Computed values

| formula | space group | case | theory | remark | result |
|---|---|---|---|---|---|
| Zr2HgH2 | I4/mmm | - | r²SCAN+rVV10 | - | E_f -0.49 eV per atom |
| SiC: 4H-SiC with 1 C, 2 N and 1 P added, and 3 Si removed, structure 66b968 | - | - | DFT-r2SCAN | - | net change in energy since the start -1.71 eV |
| Y2ScNi2 | R-3 | - | BEEF-vdW | - | E_f -0.40 eV per atom |
| BiF₄Na | I4₁/amd | - | DFT-r2SCAN | - | volumetric mass density 5.98 g/cm³; energy relative to competing phases 14 meV atom⁻¹ |
| ilmenite-type MgSnO3 | R-3 | - | r²SCAN+rVV10, averaged at 300 K | - | direction-averaged hole mass 2.66 m_e |
| BaS₃Sn | Pnma | - | r²SCAN+rVV10 | - | atomic volume 24.4 Å³/atom |
| ⅓ F + ⅓ NH2 + ⅓ OLi on diamond (111) at +3% strain | - | - | DFT-PBEsol | counted from the hydrogen-terminated face | change in surface stress (Δf) -7.77 N/m |
| Ba₂Ga₂IrPt | P2₁ | - | r²SCAN+rVV10 | - | volumetric mass density 8.46 g/cm³; energy relative to competing phases 17 meV atom⁻¹; cohesive energy (E_coh) 4.74 eV per atom; density of states at the Fermi energy 0.52 per eV per atom |
| KNaO₃Si | P2₁ | - | r²SCAN+U, at the ground state's structure | - | estimated energy gap from the Eu²⁺ 5d level to the bottom of the conduction band 0.06 eV |
| AuScSe₂ | P6₃/mmc | - | DFT-HSE06 | - | computed band gap Eg 1.54 eV |
| LiPt | P-6m2 | (10-10) surface | DFT-r2SCAN | - | surface energy σ 1.38 J/m^2 |
| Ag₂ScY | Fm3̄m | - | DFT-PBE | - | E_f -0.30 eV per atom |